Computed values

cubic barium niobium oxide Ba3Nb4O12 (Im-3m, cubic) was studied in DFT (r2SCAN), where its bulk modulus equals 192 GPa.